AlZr2Sb2 (space group Cmce) | r2SCAN+rVV10 | density ρ 6.68 g cm⁻³ | E_hull (compound itself excluded from the hull) 126 meV per atom | cohesive energy 4.86 eV/atom | total DOS at the Fermi energy 0.31 per eV per atom